Calculated properties

## tetragonal sodium tetrahydridoborate (P4_2/nmc)
r2SCAN+rVV10 results
bulk modulus: 24 GPa
experiment: bulk modulus = 22.2 GPa (tetragonal)